DFT results

amorphous InGaZnO4 (cooled at 3 K/ps), 96 O atoms, defect-free, quenched sample 2
functional: LAK on r2SCAN geometries
remark: such values missed their lab check; a learned potential made the glass
site-averaged absolute value of C_Q for ¹⁷O (all O sites): 3.59 MHz
¹⁷O QCC C_Q (mean magnitude over the 54 oxygen atoms coordinated to 3 metal centers): 4.42 MHz
¹⁷O QCC C_Q (mean magnitude over the 42 oxygen atoms coordinated to 4 metal centers): 2.53 MHz